Simulation summary

Within LAK on r²SCAN geometries, a Zn atom (bonded to 4 O; 3.79 Å from the defect) at an O vacancy holding one H (charge -1; as H on metal; the missing O was bonded to 1 In, 1 Ga and 1 Zn; nearest metals Ga at 1.4 Å, In at 1.7 Å, Zn at 2.2 Å, Zn at 3.3 Å and In at 3.5 Å) in am-InGaZnO4 (remark: such values missed their lab check; a learned potential made the glass; metals trap two of the electrons, and in HSE06 such forms are almost never as stable as charge +1) is found to have a ⁶⁷Zn C_Q of 17.8 MHz.